Ru2NiAg in R-3m / PET-OMat-S (machine-learned potential) (remark: without LO-TO splitting) / highest zone-center phonon frequency 258 cm⁻¹
In2GeSiO7 in Pm / SevenNet-0 (machine-learned potential) (remark: without LO-TO splitting) / highest zone-center phonon frequency 954 cm⁻¹
trigonal Pb₂Si₃C₅ in P3m1, #156 / PET-OMat-S (machine-learned potential) (remark: without LO-TO splitting) / highest zone-center phonon frequency 838 cm⁻¹
trigonal ordered Mg₀.₅Zn₀.₅O in P3m1, #156, under an applied pressure of 3 GPa / PBEsol (remark: without LO-TO splitting) / highest zone-center phonon frequency 557 cm⁻¹